Simulation summary

Within PBEsol, monoclinic As3 Ga5 In1 P3 (Cm) is found to have a me* of 0.08 mₑ. cubic Ca1 Cd1 Se8 Y4 (F-43m) was studied in r2SCAN+rVV10, where its me* equals 0.31 mₑ. Within rev-vdW-DF2, monoclinic Al3 Ga2 In1 P6 (Cm) (remark: doubtful) is found to have a me* of 0.36 mₑ. Within LDA, monoclinic ordered WS1.5Se0.5 (P2/m) (remark: doubtful) is found to have a me* of 0.56 mₑ. Within PBEsol, orthorhombic O1 P2 Si2 (Cmc21) is found to have a me* of 0.46 mₑ. Within optB88-vdW, monoclinic Bi2 S2 Se1 (P2/m) is found to have a me* of 0.15 mₑ. Within WC, monoclinic ordered AlAs0.5P0.25Sb0.25 (Cm) (remark: doubtful) is found to have a me* of 0.32 mₑ. monoclinic As2 O7 Si1 (P21/c) was studied in PBEsol, where its me* equals 0.44 mₑ.